compound; space group; system; theory; density of states within about 0.4 eV of the Fermi level [states/eV per atom]
intermetallic CaAu10Cu2; P-1, no. 2; -; r2SCAN; 0.264
Sc3Ni8In; R3m; -; HSE06; 0.541
Ru4Ir; R-3m; neutral Ir vacancy, 35-atom cell; PBEsol; 1.039
Ca2Ir5B4; Fmmm; Ni substituting for Ir (site 3 of 3), 1 in 15; HSE06; 0.200